Simulation summary

formula; space group; method; shear modulus [GPa]; Young's modulus [GPa]
ZrZn2Ga; P4/mmm; DFT-r2SCAN; 75; 184
As2Ba2Zn; Ibam; DFT-PBEsol; 21; 54
CuSbSe; Pnma; DFT-r2SCAN; 25; 65
Hf36LiP17Sn18; P-3m1; DFT-r2SCAN; 30; 84